We ran DFT (PBE) on Zn3Ga2O6 (zinc gallium oxide) (R3m, rhombohedral) (shear strain of +4.5% between the [11-20] and [1-100] directions) and found that its m_e* is 0.17 mₑ. When Li2CdSiTe4 (I-4, tetragonal) (shear strain of +2.25% between the [100] and [001] directions) is calculated with DFT (PBE) (remark: doubtful), the m_e* is 0.61 mₑ. We ran PBE+D3 on MgZn5O6 (P3m1) (-1% biaxial strain in the (0001) plane) (remark: doubtful: the differences between the cells may be largely numerical noise or rounding) and found that its m_e* is 0.20 mₑ. When Cs2TaNbO6 (cesium tantalum niobium oxide) (Fm-3m, cubic) is calculated with DFT (PBEsol), the m_e* is 0.39 mₑ. We ran optB86b-vdW on ZrPtS2Se2 (Pm) (remark: doubtful) and found that its m_e* is 0.54 mₑ. We ran DFT (PBE) on SrPbSn2O6 (strontium lead tin oxide) (Amm2, orthorhombic) (+1.5% strain applied along the [010] axis) and found that its m_e* is 0.52 mₑ. We ran DFT (PBEsol) on Ge3Si3N8 (Pm) (-1.5% biaxial strain in the (100) plane, other dimensions held) and found that its m_e* is 0.39 mₑ. When SnSi2Ge3 (Imm2, orthorhombic) is calculated with DFT (PBEsol) (remark: doubtful: the gap is so narrow that the bands may be inverted), the m_e* is 0.26 mₑ. When trigonal Se (shear strain of +2.25% between the [1-100] and [0001] directions) is calculated with r²SCAN+D3(BJ) (remark: doubtful: it relaxed to a cell whose proportions differ from the given one's by over 8%), the m_e* is 0.22 mₑ. When MgZnSSe (P3m1) (on the lattice of CdZnSSe) is calculated with r2SCAN meta-GGA, the m_e* is 0.20 mₑ. We ran DFT (PBEsol) on In2GaAlO6 (indium gallium aluminum oxide) (Cm, monoclinic) (shear strain of +6.75% between the [001] and [010] directions) and found that its m_e* is 0.23 mₑ. We ran LAK on Sn3S2Se4 (P3m1, trigonal) and found that its m_e* is 0.40 mₑ. We ran DFT (PBE) on MgZnO2 (magnesium zinc oxide) (R-3m, rhombohedral) (biaxially strained by +2.25% in the (0001) plane) and found that its m_e* is 0.25 mₑ. When 8H-SiC is calculated with DFT (PBE), the m_e* is 0.38 mₑ. Experiment gives SiC (α, wurtzite, P63mc) an electron mass of 0.6 m_e. When GeSi3O8 (C2/m, monoclinic) is calculated with DFT (PBE), the m_e* is 0.42 mₑ. When Lu2ScAlO6 (lutetium scandium aluminum oxide) (I4/m, tetragonal) (under an applied pressure of 4 GPa) is calculated with DFT (PBE), the m_e* is 0.89 mₑ. We ran DFT (PBEsol) on Sc3Al2N5 (C2/m) (+3% biaxial strain in the (100) plane, other dimensions held) and found that its m_e* is 0.34 mₑ. When LiMnO2 (P-1) (-4.5% biaxial strain in the (001) plane, other dimensions held) is calculated with DFT (PBE), the m_e* is 1.74 mₑ. We ran DFT-LDA on Y3In2Al2GaN8 (Cm, monoclinic) (-2.4% strain applied along the [100] axis) (remark: doubtful) and found that its m_e* is 0.43 mₑ. When La3NbO7 (lanthanum niobium oxide) (Cmcm, orthorhombic) (-1.2% strain applied along the [100] axis) is calculated with DFT-LDA (remark: doubtful), the m_e* is 1.42 mₑ. When Pb2TiSnO6 (lead titanium tin oxide) (Pmm2, orthorhombic) (under an applied pressure of 8 GPa) is calculated with DFT (PBEsol), the m_e* is 1.09 mₑ. When MgCdZn2O4 (Amm2) (+0.75% uniaxial strain along [010]) is calculated with r²SCAN+D3(BJ), the m_e* is 0.23 mₑ. When Au3Cu5O4 (gold copper oxide) (C2, monoclinic) is calculated with DFT (PBEsol), the m_e* is 1.56 mₑ. When In2Ga3P5 (indium gallium phosphide) (R3m, rhombohedral) is calculated with DFT (PBEsol), the m_e* is 0.11 mₑ. When rock salt MgS (Fm-3m, cubic) (biaxially strained by +2% in the (001) plane) is calculated with DFT-LDA, the m_e* is 0.35 mₑ. When YNbO4 (yttrium niobium oxide) (P21/c, monoclinic) (biaxially strained by -1.5% in the (100) plane) is calculated with DFT-LDA (remark: doubtful), the m_e* is 0.62 mₑ. We ran GLLB-SC on AgAuF4 (silver gold fluoride) (I4/mcm, tetragonal) and found that its m_e* is 2.36 mₑ. When RbLi6BiO6 (rubidium lithium bismuth oxide) (R-3m, rhombohedral) is calculated with DFT (PBE), the m_e* is 0.47 mₑ. When Mg5Hg2SeTe6 (Imm2, orthorhombic) is calculated with r2SCAN meta-GGA, the m_e* is 0.17 mₑ. We ran DFT (PBE) on HfSnS3O (Cm, monoclinic) (+1.2% strain applied along the [010] axis) and found that its m_e* is 0.39 mₑ. We ran PBE+D3(BJ) on ScSbI6 (R3, rhombohedral) (remark: doubtful) and found that its m_e* is 2.43 mₑ. We ran DFT (PBEsol) on ScBN2 (P3m1, trigonal) (remark: doubtful) and found that its m_e* is 0.92 mₑ.